Computed values

hybrid DFT (HSE06) predicts that SrAl<sub>2</sub>TiO<sub>6</sub> in R32, No. 155 has a calculated E<sub>g</sub> (direct) of 3.237 eV.